TaAuAg (P4/nmm) was studied in PET-OMat-S (machine-learned potential), where its lowest ω_opt(Γ) (< 0 if imaginary) equals 26.13 1/cm.
Within DD-PBE0, AlGaSe5 (I-4, #82) is found to have a calculated electronic band gap of 2.29 eV.
TeSe3O12 (P2) (+3% shear strain between [001] and [010]) was studied in r2SCAN, where its E_strained − E_unstrained equals 2.499 meV/atom and its shear stress component equals 2.417 GPa.
SrCaMgGa (F-43m, #216) was studied in SevenNet-0 (machine-learned potential), where its bulk modulus B equals 27 GPa.
SrCu4Sb2 (R-3m, #166) was studied in PBEsol (remark: without LO-TO splitting), where its ω_max(Γ) equals 196 1/cm.
NiPdZn2As2 (P-4m2, #115) (+1.5% uniaxial strain along [100], other dimensions held) was studied in PBEsol+DMFT, where its largest screened d-shell local moment in the paramagnetic phase equals 0.022 μ_B, its largest instantaneous d-shell magnetic moment equals 0.947 μ_B and its m*/m_band equals 1.096.
Within MACE-MPA-0 (machine-learned potential), CaCuN (P4_2/mmc, #131) is found to have a G_VRH of 46.45 GPa, a VRH Young's modulus of 117.2 GPa, an elastic tensor component C11 of 207.8 GPa, an elastic tensor component C12 of 46.19 GPa, an elastic tensor component C13 of 37.11 GPa and an elastic tensor component C33 of 113.8 GPa.
BeZnSi2Sb3P (P1, #1) was studied in PBEsol (remark: doubtful), where its average ε∞ equals 14.61 and its mean long-wavelength refractive index equals 3.822.
Mg6ZrO8 (Fm-3m, #225) was studied in r2SCAN, where its average electron effective mass equals 0.38 m₀.
NaFeO3 (R-3) was studied in HSE06, where its calculated electronic band gap equals 2.68 eV.
ZrWS3Te (P3m1) was studied in vdW-DF2, where its bulk modulus B equals 30 GPa.
alpha-CO (P213) (at 0.5 GPa) was studied in vdW-DF3-opt2, where its cell volume per atom equals 18.4 Å³/atom.